Computed values

crystal & symmetry & case & method & isotropic ¹¹B hyperfine coupling constant [MHz] & dipolar hyperfine coupling T of ¹¹B (A∥ = a_iso + 2T) [MHz] & nuclear quadrupole coupling constant of ¹¹B [MHz] & net spin within the atom's Voronoi cell [electrons] \\
\hline
BN & F-43m & Mg on B's site next to Si on B's site, charge +1, spin 1/2, about Cs symmetry, nucleus: B with 4 N at 1.55 to 1.57 Å, 2.7 Å from the atom with the most spin & DD-PBE0 on HSE06 geometries & -4.26 & 0.66 & -0.21 & -0.003 \\